DFT results

The reaction O-Si(SiCl3)Cl2* + iPrOH → O-Si(SiCl3)Cl(OiPr)* + HCl (co-reactant's ligand exchange; following O-H* + Si2Cl6 → O-Si(SiCl3)Cl2* + HCl; the grafted Si is bonded to one O of the surface; SiCl3 = trichlorosilyl) on (101)-oriented alpha-cristobalite SiO<sub>2</sub> with a silanol number of 4.9 OH/nm2 (all single silanols) (1.63 nm² surface cell) was studied in HSE06-D3(BJ)//r2SCAN+rVV10 with a ωB97M-V cluster correction (remark: r2SCAN+rVV10 missed its lab check on barriers; a higher saddle may lie on the way), where its activation energy E<sub>a</sub> measured from the adsorbed state equals 0.62 eV, its ΔE‡ relative to separated reactants equals -0.27 eV and its backward activation energy from the adsorbed product complex equals 0.54 eV.